Simulation summary

formula; space group; theory; result
MgRuVO6; P-421m; r²SCAN; "largest altermagnetic splitting between spin-up and spin-down bands 0.32 eV; mean altermagnetic band splitting 0.079 eV; energy gain of the most stable altermagnetic configuration over the lowest non-altermagnetic one -1.1 meV per magnetic atom"
Sn4SCl6; Imm2; HSEsol; enthalpy of formation -0.9 eV per atom
Ni2AlSi3; P-4m2; r²SCAN; calculated bandgap 0.0 eV
LiTaS3; Cm; r²SCAN; magnetic moment 0.0 μ_B/atom